1. RuThAsO in P4/nmm, No. 129: DFT-r2SCAN magnetic moment 0.00 μ_B/atom
2. ZnCd2HgSe4 in P-42m, No. 111: r2SCAN+rVV10 magnetic moment 0.00 μ_B/atom